First-principles data

* trigonal BaSnV2O8 (barium tin vanadium oxide) (P-3, trigonal): r²SCAN mean net atomic charge of Ba from Bader analysis 1.69 e, mean net atomic charge of Sn from Bader analysis 2.68 e, mean net atomic charge of V from Bader analysis 2.27 e, mean net atomic charge of O from Bader analysis -1.11 e
* orthorhombic Pd4Cu3Te (palladium copper telluride) (Fmmm, orthorhombic): r²SCAN Fermi-level DOS projected onto Pd 4d orbitals (per eV per Pd atom) 0.34, Fermi-level DOS projected onto Cu 3d orbitals (per eV per Cu atom) 0.15, Fermi-level DOS projected onto Te 5s orbitals (per eV per Te atom) 0.12, Fermi-level DOS projected onto Te 5p orbitals (per eV per Te atom) 0.63
* monoclinic CsO11P3U (P2_1/c, monoclinic): r²SCAN enthalpy of formation -2.63 eV atom⁻¹
* tetragonal Ca-Y-Au-Zn compound CaYAuZn (P4mm, tetragonal): r²SCAN cell volume per atom 23.4 Å3/atom
* rhombohedral NOZr6 (R-3, rhombohedral): r²SCAN elastic constant C11 223 GPa, elastic constant C12 104 GPa, elastic constant C13 92.9 GPa, elastic constant C33 224 GPa, elastic constant C44 79.5 GPa, elastic constant C14 -17.0 GPa
* triclinic LaPdF6 (lanthanum palladium fluoride) (P-1, triclinic): r²SCAN maximum local spin magnetic moment μ_spin within a sphere 0.62 μ_B
* Zr2V3Rh (R-3m): r²SCAN optical reflectivity R at 450 nm 55 %, optical reflectivity R at 550 nm 64 %, optical reflectivity R at 633 nm 66 %, optical reflectivity R at 650 nm 67 %
* monoclinic PS2Se3Sn6 (C2/m, monoclinic): r2SCAN+rVV10 mean net atomic charge of Sn from Bader analysis 0.95 e, mean net atomic charge of P from Bader analysis -1.03 e, mean net atomic charge of Se from Bader analysis -0.88 e, mean net atomic charge of S from Bader analysis -1.02 e